a-SiO2 (4.1 OH/nm²), reaction CF3C2H4SH → C3H4F3S* + H* (by S-H scission, opening one of the surface's Si-O bonds), 1.45 nm² surface unit cell by optB88-vdW//r2SCAN+rVV10 (remark: r2SCAN+rVV10 missed its lab check on barriers; a lower path may exist; one patch of a glass that a learned potential made; the slab has a lower form) -> transition-state energy relative to the adsorbed state 1.61 eV, apparent barrier (transition state vs. separated reactants) 0.66 eV
H–Si(110) (every top-layer Si singly H-terminated), reaction Si-H* + SiHCl3 → Si-SiHCl2* + HCl, 1.25 nm² surface unit cell by ωB97M-V//r2SCAN+rVV10 (remark: r2SCAN+rVV10 missed its lab check on barriers) -> transition-state energy relative to the adsorbed state 2.83 eV, apparent barrier (transition state vs. separated reactants) 2.48 eV